AsHfOs (space group P31m), neutral Os vacancy defect, 27-atom cell by r²SCAN → density of states within about 0.4 eV of the Fermi level 0.380 states/eV per atom